DFT results

With r2SCAN+rVV10, we obtain for Cs2CoAt4 in P2_1/m a Co-site Vzz of 0.74 ×10²¹ V/m², a (Vxx − Vyy)/Vzz at the Co site of 0.36, an abs(CQ) for Co of 7.54 MHz and a highest ν_NQR(Co) of 1.60 MHz.
Calculations on Ca2CuAu2 in Immm with DFT (r2SCAN) yield a Ca-site Vzz of -1.45 ×10²¹ V/m², a (Vxx − Vyy)/Vzz at the Ca site of 0.36, an abs(CQ) for Ca of 1.43 MHz, a highest ν_NQR(Ca) of 0.303 MHz, a Cu-site Vzz of 5.34 ×10²¹ V/m² and a (Vxx − Vyy)/Vzz at the Cu site of 0.01.